Simulation summary

With r2SCAN, we obtain for W<sub>32</sub>C<sub>15</sub>O (space group C2, No. 5) (spin-paired calculation) a density of 16.88 g/cm³, a cohesive energy of 7.76 eV/atom and a states at Fermi level of 0.493 per eV per atom.

With r2SCAN, we obtain for a (010)-oriented surface of calcium metagermanate perovskite (space group Pnma, No. 62) an adsorption energy of whole H2 in r2SCAN of -0.16 eV.

With r2SCAN+rVV10, we obtain for Ba<sub>2</sub>MgAl<sub>7</sub> (space group P-4m2, No. 115) a density of 3.35 g/cm³, an energy above competing phases of 1 meV/atom, a cohesive energy of 3.51 eV/atom and a states at Fermi level of 0.23 per eV per atom.

Calculations on Lu<sub>3</sub>Pd<sub>2</sub>Ga<sub>9</sub> (space group Immm, No. 71) with PBEsol yield a magnetic moment of 0.00 μB per atom.

With r2SCAN+rVV10, we obtain for SrInP (space group Pnma, No. 62) a magnetic moment of 0.00 μB per atom.

With r2SCAN, we obtain for a (10-14)-oriented surface of ZrVC<sub>2</sub> (space group R-3m, No. 166) a work function of 3.75 eV.

With r2SCAN+D4, we obtain for 1T-HfSe2 (space group P-3m1) a magnetic moment of 0.00 μB per atom.

With HSE06, we obtain for Sr<sub>7</sub>CdMn<sub>4</sub>Sb<sub>4</sub>O<sub>24</sub> (space group P1, No. 1) a volume of 12.3 Å³ per atom.

With r2SCAN, we obtain for a (010)-oriented surface of Sn<sub>7</sub>Ge<sub>16</sub>WO<sub>48</sub> (space group C2, No. 5) a surface energy of 0.90 J/m².

With r2SCAN, we obtain for a (11-22)-oriented surface of CaZnSi (space group P-6m2, No. 187) a work function of 3.82 eV.

Calculations on Mg<sub>6</sub>NiO<sub>8</sub> (space group Fm-3m, No. 225) with r2SCAN+U yield a magnetic moment of 0.00 μB per atom.

With r2SCAN, we obtain for Sr7Al12WO24Se2 (space group Cm) a formation energy of -3.05 eV per atom.

With r2SCAN+rVV10, we obtain for a (001)-oriented surface of CCPS (space group C2, No. 5) a surface energy of 0.15 J/m².

With HSE06, we obtain for DyMoO<sub>4</sub>Br (space group P-1, No. 2) a volume of 17.9 Å³ per atom.

Calculations on NbSeBr<sub>3</sub> (space group P2/c, No. 13) with evGW0 from r2SCAN yield a least direct gap by evGW0 of 2.22 eV.

Calculations on Ag6CdBr8 (space group Fm-3m) with r2SCAN+rVV10 yield a formation energy of -0.56 eV per atom.